Simulation summary

4H-SiC (space group P63mc), Ni on Si's site, 4H polytype, charge +1, spin 1/2, on the hexagonal site of Si, about Cs symmetry, nucleus: C with 3 Si at 1.90 to 1.91 Å and 1 Ni at 1.93 Å, 1.93 Å from the atom with the most spin by HSE => isotropic ¹³C hyperfine coupling constant -3.06 MHz, ¹³C anisotropic hyperfine parameter b (A∥ = a + 2b) -7.72 MHz, Voronoi spin population of the atom -0.052 electrons, s-orbital spin population in the atom's PAW sphere -0.002 electrons, net p-electron spin within the atom's projector augmented-wave sphere -0.035 electrons
C (space group Fd-3m), interstitial C, charge -1, spin 1/2, about C2v symmetry, nucleus: C with 4 C at 1.50 to 1.55 Å, 3.53 Å from the atom with the most spin, mean of 4 alike by PBEsol on HSE06 geometries => isotropic ¹³C hyperfine coupling constant 11.5 MHz, ¹³C anisotropic hyperfine parameter b (A∥ = a + 2b) 1.08 MHz, Voronoi spin population of the atom 0.008 electrons